Simulation summary

Compound; Symmetry; Functional; Result
Cs2CuAuBr2Cl4; I4/mmm; r2SCAN+rVV10; "me* (DOS) 2.3 m_0; 300 K effective density of conduction-band states NC 8.8e+19 cm^-3; splitting between the lowest and second-lowest conduction bands 3.10 eV; effective mass (holes) 0.39 m_0; hole DOS effective mass 1.3 m_0; effective density of states for holes at room temperature 3.5e+19 cm^-3"
tetragonal BaMg₂As₂; I4/mmm, tetragonal; r2SCAN+rVV10; "me* (DOS) 0.31 m_0; 300 K effective density of conduction-band states NC 4.4e+18 cm^-3; splitting between the lowest and second-lowest conduction bands 0.10 eV; effective mass (holes) 0.54 m_0; hole DOS effective mass 1.6 m_0; effective density of states for holes at room temperature 5.1e+19 cm^-3"
Rb2ScIO6; R-3m; r²SCAN; "me* (DOS) 2.5 m_0; 300 K effective density of conduction-band states NC 9.8e+19 cm^-3; splitting between the lowest and second-lowest conduction bands 1.29 eV; effective mass (holes) 5.6 m_0; hole DOS effective mass 4.8 m_0; effective density of states for holes at room temperature 2.6e+20 cm^-3"
monoclinic CsUO₃F; P2₁/m, monoclinic; r²SCAN; "me* (DOS) 26 m_0; 300 K effective density of conduction-band states NC 3.3e+21 cm^-3; splitting between the lowest and second-lowest conduction bands 0.00 eV; effective mass (holes) 6.4 m_0; hole DOS effective mass 7.0 m_0; effective density of states for holes at room temperature 4.7e+20 cm^-3"
CsBCl4; P42/nmc; r2SCAN+rVV10; "me* (DOS) 0.75 m_0; 300 K effective density of conduction-band states NC 1.6e+19 cm^-3; splitting between the lowest and second-lowest conduction bands 0.64 eV; effective mass (holes) 2.6 m_0; hole DOS effective mass 3.7 m_0; effective density of states for holes at room temperature 1.8e+20 cm^-3"
monoclinic K₅ReO₆; C2/m, monoclinic; r²SCAN; "me* (DOS) 3.1 m_0; 300 K effective density of conduction-band states NC 1.3e+20 cm^-3; splitting between the lowest and second-lowest conduction bands 0.10 eV; effective mass (holes) 11 m_0; hole DOS effective mass 21 m_0; effective density of states for holes at room temperature 2.4e+21 cm^-3"
rhombohedral Ba₃Ta₂S₈; R-3m, rhombohedral; r2SCAN+rVV10; "me* (DOS) 2.7 m_0; 300 K effective density of conduction-band states NC 1.1e+20 cm^-3; splitting between the lowest and second-lowest conduction bands 0.27 eV; effective mass (holes) 0.88 m_0; hole DOS effective mass 1.8 m_0; effective density of states for holes at room temperature 5.8e+19 cm^-3"
trigonal RbLiNpBr₆; P-31c, trigonal; r2SCAN+rVV10; "me* (DOS) 18 m_0; 300 K effective density of conduction-band states NC 1.9e+21 cm^-3; energy distance to the next-lowest conduction band with the same spin orientation 0.00 eV; hole DOS effective mass 20 m_0; effective density of states for holes at room temperature 2.2e+21 cm^-3; energy separation to the next valence band of the same spin 0.00 eV"
Ac2Te2S; Cmc21; r2SCAN+rVV10; "me* (DOS) 0.55 m_0; 300 K effective density of conduction-band states NC 1e+19 cm^-3; splitting between the lowest and second-lowest conduction bands 0.76 eV; effective mass (holes) 1.6 m_0; hole DOS effective mass 2.0 m_0; effective density of states for holes at room temperature 6.8e+19 cm^-3"
monoclinic Cs₂PaS₃; C2/m, monoclinic; r2SCAN+rVV10; "me* (DOS) 4.7 m_0; 300 K effective density of conduction-band states NC 2.6e+20 cm^-3; energy distance to the next-lowest conduction band with the same spin orientation 0.10 eV; hole DOS effective mass 27 m_0; effective density of states for holes at room temperature 3.5e+21 cm^-3; energy separation to the next valence band of the same spin 1.95 eV"
Sr2YbRuO6; P21/c; r²SCAN; "me* (DOS) 17 m_0; 300 K effective density of conduction-band states NC 1.8e+21 cm^-3; energy distance to the next-lowest conduction band with the same spin orientation 0.00 eV; effective mass (holes) 14 m_0; hole DOS effective mass 18 m_0; effective density of states for holes at room temperature 2e+21 cm^-3"
C12H13N5O2S; P-1; r2SCAN+rVV10; "me* (DOS) 7.1 m_0; 300 K effective density of conduction-band states NC 4.8e+20 cm^-3; splitting between the lowest and second-lowest conduction bands 0.08 eV; effective mass (holes) 23 m_0; hole DOS effective mass 13 m_0; effective density of states for holes at room temperature 1.2e+21 cm^-3"
CsCd(SCN)3; P21/c; r²SCAN; "me* (DOS) 1.9 m_0; 300 K effective density of conduction-band states NC 6.6e+19 cm^-3; splitting between the lowest and second-lowest conduction bands 0.00 eV; effective mass (holes) 9.3 m_0; hole DOS effective mass 13 m_0; effective density of states for holes at room temperature 1.1e+21 cm^-3"
Ca2SnO4; Pccn; r²SCAN; "me* (DOS) 0.43 m_0; 300 K effective density of conduction-band states NC 7.1e+18 cm^-3; splitting between the lowest and second-lowest conduction bands 0.54 eV; effective mass (holes) 4.9 m_0; hole DOS effective mass 13 m_0; effective density of states for holes at room temperature 1.2e+21 cm^-3"
cubic Na₆SnI₈; Fm-3m, cubic; r2SCAN+rVV10; "me* (DOS) 1.4 m_0; 300 K effective density of conduction-band states NC 4e+19 cm^-3; splitting between the lowest and second-lowest conduction bands 0.60 eV; effective mass (holes) 1.7 m_0; hole DOS effective mass 6.5 m_0; effective density of states for holes at room temperature 4.1e+20 cm^-3"
orthorhombic Sr₃AlP₃; Cmce, orthorhombic; r2SCAN+rVV10; "me* (DOS) 0.63 m_0; 300 K effective density of conduction-band states NC 1.3e+19 cm^-3; splitting between the lowest and second-lowest conduction bands 0.37 eV; effective mass (holes) 1.5 m_0; hole DOS effective mass 1.8 m_0; effective density of states for holes at room temperature 6.1e+19 cm^-3"
cubic La₃In₅S₁₂; Ia-3d, cubic; r2SCAN+rVV10; "me* (DOS) 0.29 m_0; 300 K effective density of conduction-band states NC 4e+18 cm^-3; splitting between the lowest and second-lowest conduction bands 0.13 eV; effective mass (holes) 3.3 m_0; hole DOS effective mass 6.3 m_0; effective density of states for holes at room temperature 4e+20 cm^-3"
trigonal LaIr₂O₆; P-31m, trigonal; r²SCAN; "me* (DOS) 5.0 m_0; 300 K effective density of conduction-band states NC 2.8e+20 cm^-3; energy distance to the next-lowest conduction band with the same spin orientation 0.17 eV; effective mass (holes) 3.3 m_0; hole DOS effective mass 9.3 m_0; effective density of states for holes at room temperature 7.1e+20 cm^-3"
rhombohedral AgSn₂(PO₄)₃; R-3, rhombohedral; r²SCAN; "me* (DOS) 0.48 m_0; 300 K effective density of conduction-band states NC 8.5e+18 cm^-3; splitting between the lowest and second-lowest conduction bands 1.06 eV; effective mass (holes) 27 m_0; hole DOS effective mass 18 m_0; effective density of states for holes at room temperature 2e+21 cm^-3"
triclinic Na₂LiNi₃O₆; P-1, triclinic; r2SCAN+U; "me* (DOS) 5.0 m_0; 300 K effective density of conduction-band states NC 2.8e+20 cm^-3; energy distance to the next-lowest conduction band with the same spin orientation 0.06 eV; effective mass (holes) 2.7 m_0; hole DOS effective mass 3.9 m_0; effective density of states for holes at room temperature 1.9e+20 cm^-3"
monoclinic TlMn₂In₂Cl₇; C2/m, monoclinic; r2SCAN+U+rVV10; "me* (DOS) 1.1 m_0; 300 K effective density of conduction-band states NC 3e+19 cm^-3; energy distance to the next-lowest conduction band with the same spin orientation 0.01 eV; effective mass (holes) 2.1 m_0; hole DOS effective mass 2.6 m_0; effective density of states for holes at room temperature 1.1e+20 cm^-3"
monoclinic Cs₃Ce₂TbS₆; C2/m, monoclinic; r2SCAN+rVV10; "me* (DOS) 1.3 m_0; 300 K effective density of conduction-band states NC 3.8e+19 cm^-3; energy distance to the next-lowest conduction band with the same spin orientation 0.25 eV; hole DOS effective mass 31 m_0; effective density of states for holes at room temperature 4.3e+21 cm^-3; energy separation to the next valence band of the same spin 2.00 eV"
monoclinic Ba₃S₄I₂; C2/c, monoclinic; r2SCAN+rVV10; "me* (DOS) 4.5 m_0; 300 K effective density of conduction-band states NC 2.4e+20 cm^-3; splitting between the lowest and second-lowest conduction bands 0.10 eV; effective mass (holes) 2.2 m_0; hole DOS effective mass 4.3 m_0; effective density of states for holes at room temperature 2.2e+20 cm^-3"
trigonal TiP₂H₈Br₆; P-3m1, trigonal; r2SCAN+rVV10; "me* (DOS) 11 m_0; 300 K effective density of conduction-band states NC 9e+20 cm^-3; splitting between the lowest and second-lowest conduction bands 0.00 eV; effective mass (holes) 4.1 m_0; hole DOS effective mass 7.7 m_0; effective density of states for holes at room temperature 5.3e+20 cm^-3"